First-principles data

According to r²SCAN+D3, γ′-trinickel aluminide has a magnetic moment per atom of 0.22 μB per atom. Experiment gives it a saturation moment per atom of 0.0563 μB (magnetization measurement).
According to SCAN, β-Ti₃Au (space group #223) has a magnetic moment per atom of 0.00 μB per atom.